| compound | space group | theory | electron effective mass [electron masses] |
|---|---|---|---|
| Rb3YBr6 | R-3 | DFT (r2SCAN) | 0.95 |
| In3Al2P4Sb | Imm2 | HISS+SOC | 0.18 |
| Ba4Cl3FAt4 | I-42m | r²SCAN+rVV10+SOC | 0.49 |
| NaLi3Be2TeS3 | Cm | DFT (PBEsol) | 0.77 |